{"formula": "Al2CuMgPd2Y3", "sg": "Amm2", "xc": "DFT (r2SCAN)", "shear modulus [GPa]": 35.6, "Young's modulus [GPa]": 94.1, "Poisson ratio": 0.32, "density [g/cm³]": 5.68, "hydrostatic bulk modulus [GPa]": 87.1, "universal anisotropy index": 0.89}
{"formula": "AgCaScTe3", "sg": "P2_1/m", "xc": "r2SCAN+rVV10", "mean Bader charge (Ag) [e]": -0.02, "mean Bader charge (Ca) [e]": 1.48, "mean Bader charge (Sc) [e]": 1.70, "mean Bader charge (Te) [e]": -1.05}
{"formula": "IrSi2Zr2", "sg": "P4/mbm", "xc": "DFT (r2SCAN)", "plasma frequency [eV]": 2.28, "rms Fermi velocity [×10⁵ m/s]": 2.71, "resistivity times mean free path [×10⁻¹⁶ Ω m²]": 28.0, "lowest plasma frequency [eV]": 1.72, "highest plasma frequency [eV]": 3.12, "resistivity times mean free path along best axis [×10⁻¹⁶ Ω m²]": 16.4}
{"formula": "Mo4Na4O16Th", "sg": "I4_1/a", "xc": "DFT (r2SCAN)", "distance to the next valence band [eV]": 0.00}
{"formula": "Ge2PdSnSr", "sg": "I4mm", "xc": "DFT (r2SCAN)", "permittivity at 633 nm (ε1)": -1.4, "permittivity at 633 nm (ε2)": 13}
{"formula": "ScNi4Sn", "sg": "F-43m", "xc": "DFT (r2SCAN)", "reflectance (450 nm) [%]": 51, "reflectance (550 nm) [%]": 58, "reflectance (633 nm) [%]": 53, "reflectance (650 nm) [%]": 52}
{"formula": "CoMnRbSe3", "sg": "P2_1/m", "xc": "DFT (r2SCAN)", "electrons per atom (filled shells, Rb 4p)": 6.0, "band centre from the Fermi level (filled shells, Rb 4p) [eV]": -11.68, "electrons per atom (filled shells, Co 3d)": 7.5, "band centre from the Fermi level (filled shells, Co 3d) [eV]": -2.59, "electrons per atom (filled shells, Mn 3d)": 5.3, "band centre from the Fermi level (filled shells, Mn 3d) [eV]": -3.43}
{"formula": "AlMg8Pd2", "sg": "C2/m", "xc": "DFT (r2SCAN)", "width of hyperbolic range [eV]": 0.00, "mean interband ε2 from 800 to 2500 nm": 68}